DFT results

W2MoGeSi5 (space group Cm, #8), uniaxially strained by +1.5% along [001] by SevenNet-0 (machine-learned potential) -> energy relative to the unstrained cell 1.355 meV/atom, uniaxial stress, positive in tension 2.058 GPa